DFT results

(010)-oriented Ag<sub>2</sub>Cr<sub>2</sub>S<sub>6</sub>Si surface (C2/m, #12), 5.1 Å film | HSE06 (remark: not the ground state) | net moment 0.55 μB/atom